First-principles data

- Nd₂S₃(013) (Pnma, orthorhombic): band alignment (HSE06, as a correction to r2SCAN+rVV10) (remark: about 1.6 eV less on a face of like energy) lower of the HER and OER driving forces at pH 7 for the most stable facet (HSE06) -0.09 eV
- CdAs₂(110) (I4₁22, tetragonal): band alignment (HSE06, as a correction to r2SCAN+rVV10) (remark: about 0.5 eV more on a face of like energy) lower of the HER and OER driving forces at pH 7 for the most stable facet (HSE06) -0.74 eV